DFT results

formula & symmetry & case & theory & remark & substitution energy E_sub [eV] \\
\hline
CN2Nb2Ta & C2 & O on the C site, biaxially strained by +2.4% in the ordered crystal's own (100) plane, 1 out of 4 & LDA & - & -4.22 \\
B3P2As & Imm2 & Te substituting for As, 1 in 5 & PET-OMat-S (machine-learned potential) & - & 1.93 \\
zinc-blende CdS & - & In on the Cd site, 1 of 16 replaced & PET-OMat-S (machine-learned potential) & - & 0.33 \\
β-Y2Si2O7 & C2/m & Bi substituting for Si, 1 in 6 & r2SCAN & doubtful: it includes the strain energy of another functional's geometry & 8.36 \\